According to PBEsol on HSE06 geometries, a defect pair of a substitutional aluminum dopant and a substitutional aluminum dopant (Al_Si–Al_Si) in silicon (charge -1, spin 1/2, about D3d symmetry, nucleus: Si with 4 Si at 2.35 to 2.36 Å, 7.59 Å from the atom with the most spin, mean of 6 alike) (remark: the isotropic part lacks core polarization) has a ²⁹Si a_iso of -2.74 MHz and an anisotropic ²⁹Si hyperfine constant b (A∥ = a + 2b) of -1.05 MHz.